Simulation summary

O$_{2}$Ti$_{3}$VZr$_{2}$ [Imm2], -3.6% strain applied along the [010] axis
functional: HSE12s
calculated band gap: 0.00 eV

Na2CuSbS4 [I-42m]
functional: HSE
calculated direct gap E$_{g}$,dir: 1.992 eV

InPO4 [Cmmm], +5.4% shear strain between [010] and [100]
functional: PBEsol+D3(BJ)
calculated band gap: 1.17 eV
expt.: unstrained InPO4 (orthorhombic, Cmcm): band gap = 4.5 eV

Co$_{2}$MnSn [Fm-3m], +2.25% [110]/[001] shear strain
functional: GGA-PBEsol
calculated band gap: 0.00 eV

Na2AgAsS4 [I-4]
functional: rev-vdW-DF2
remark: doubtful
effective mass of electrons: 1.71 m₀

H$_{5}$IrSr$_{2}$ [I4mm], +1.2% strain applied along the [001] axis
functional: HSE
lattice parameter a: 5.315 Å
lattice constant c: 7.932 Å
crystal density: 5.520 g cm⁻³
mean distance to the closest neighbouring atom: 1.935 Å
shortest Ir–neighbor distance in the first coordination shell: 1.680 Å
distance from Ir to its farthest first-shell neighbor: 1.757 Å
expt.: unstrained H5IrSr2 (fluorite-type metal lattice, Fm-3m): density = 5.46 g/cm³

PtSiTa [Pnma]
functional: r²SCAN
B$_{0}$: 240 GPa

ordered ScSi$_{1.5}$Ge$_{0.5}$ [R-3m]
functional: HSE
remark: without LO-TO splitting
maximum zone-center phonon frequency (no LO-TO splitting): 422 cm^-1